Simulation summary

Q: What does DFT (PBEsol) give for Y5CuTe4 (space group I4/m)?
A: The B$_{0}$ is 65 GPa.

Task: estimate the PET-MAD-S 1.6 (machine-learned potential) result for WP$_{4}$ (space group C2/c).
Answer: B$_{0}$ 140 GPa

Task: estimate the PET-MAD-S 1.6 (machine-learned potential) result for RbMoTeO$_{6}$ (space group P312).
Answer: B$_{0}$ 51 GPa

Task: estimate the PET-OMAD-S (machine-learned potential) result for BeZn$_{4}$S$_{5}$ (space group I-4m2).
Answer: B$_{0}$ 79 GPa

Task: estimate the r2SCAN meta-GGA result for Ta$_{2}$Nb$_{2}$As$_{3}$P$_{5}$ (space group P1).
Answer: B$_{0}$ 155 GPa

Q: What does PET-OMat-S (machine-learned potential) give for ZrMo$_{3}$C$_{2}$N$_{2}$ (space group C2/m)?
A: The B$_{0}$ is 280 GPa.

Task: estimate the MACE-MPA-0 (machine-learned potential) result for Ni$_{12}$AlAs$_{3}$ (space group P4/mmm).
Answer: B$_{0}$ 181 GPa

Q: What does MACE-MPA-0 (machine-learned potential) give for Cd$_{2}$Hg$_{2}$SSe$_{3}$ (space group Amm2)?
A: The B$_{0}$ is 40 GPa.

Task: estimate the MACE-MPA-0 (machine-learned potential) result for MgGaVS3Se (space group Cm).
Answer: B$_{0}$ 28 GPa

Q: What does DFT-LDA give for Cd$_{2}$BiSbO$_{6}$ (space group R3)?
A: The B$_{0}$ is 124 GPa.

Task: estimate the DFT (PBEsol) result for LiSn$_{3}$BiTe$_{5}$ (space group R3m).
Answer: B$_{0}$ 38 GPa

Q: What does DFT (PBEsol) give for SrEuAu2Zn4Ge2 (space group Amm2)?
A: The B$_{0}$ is 79 GPa.

Q: What does DFT (PBEsol) give for Rb3K2AgSb2 (space group R-3m)?
A: The B$_{0}$ is 16 GPa.

Q: What does SevenNet-0 (machine-learned potential) give for Sr$_{2}$CdGe$_{2}$OS$_{6}$ (space group P-42$_{1}$m)?
A: The B$_{0}$ is 37 GPa.

Q: What does N12 give for MgAgInSe$_{3}$ (space group Cm)?
A: The B$_{0}$ is 47 GPa.

Task: estimate the SevenNet-0 (machine-learned potential) result for IrCo$_{10}$Ni$_{3}$ (space group P3m1).
Answer: B$_{0}$ 166 GPa

Q: What does MACE-MPA-0 (machine-learned potential) give for ScMo$_{2}$Al$_{4}$ (space group I4/mmm)?
A: The B$_{0}$ is 123 GPa.

Q: What does r2SCAN meta-GGA give for Ni$_{3}$RhAl$_{8}$ (space group Pm-3m)?
A: The B$_{0}$ is 125 GPa.

Q: What does PET-OMat-S (machine-learned potential) give for Pt$_{4}$NiAl$_{2}$Co$_{3}$ (space group Amm2)?
A: The B$_{0}$ is 188 GPa.

Q: What does PET-OMat-S (machine-learned potential) give for Ag$_{3}$Cu$_{2}$ (space group R-3m)?
A: The B$_{0}$ is 102 GPa.

Task: estimate the MACE-MPA-0 (machine-learned potential) result for La$_{6}$IrRhO$_{14}$ (space group C2/m).
Answer: B$_{0}$ 109 GPa

Task: estimate the r2SCAN meta-GGA result for MgLiCuSiSTe3 (space group P1).
Answer: B$_{0}$ 44 GPa

Q: What does DFT (PBEsol) give for RhPtNi$_{2}$Ge$_{2}$ (space group P4mm)?
A: The B$_{0}$ is 215 GPa.

Task: estimate the r2SCAN meta-GGA result for Si$_{2}$Ge$_{3}$C$_{3}$ (space group Cm).
Answer: B$_{0}$ 152 GPa

Q: What does PET-OMAD-S (machine-learned potential) give for PtCuAl$_{3}$ (space group P3m1)?
A: The B$_{0}$ is 120 GPa.

Q: What does r2SCAN meta-GGA give for potarite (PdHg) (space group P4/mmm)?
A: The B$_{0}$ is 129 GPa.

Q: What does MACE-MPA-0 (machine-learned potential) give for inverse perovskite Ba$_{3}$PbO (space group Pm-3m)?
A: The B$_{0}$ is 35 GPa.

Q: What does MACE-MPA-0 (machine-learned potential) give for Ag$_{2}$Cu$_{4}$As$_{2}$Se$_{3}$S$_{5}$ (space group Cm)?
A: The B$_{0}$ is 54 GPa.

Q: What does DFT (PBEsol) give for Y2Ge3N4O3 (space group P-421m)?
A: The B$_{0}$ is 139 GPa.

Task: estimate the DFT (PBEsol) result for Ca4Ru2CoIrSn8 (space group Cm).
Answer: B$_{0}$ 80 GPa

Task: estimate the PET-OMat-S (machine-learned potential) result for Pt$_{5}$Cu$_{7}$ (space group P3m1).
Answer: B$_{0}$ 181 GPa

Task: estimate the DFT (PBEsol) result for Hf$_{4}$Zr$_{4}$CN (space group C2/m).
Answer: B$_{0}$ 129 GPa